Calculated properties

LAK gives As4CaNiPdSr in No. 1 (remark: doubtful: it includes the strain energy of another functional's geometry) an excess enthalpy over a mechanical mixture of Amm2 Sr2PdNiAs4 and Amm2 Ca2PdNiAs4 of 4.749 meV per atom.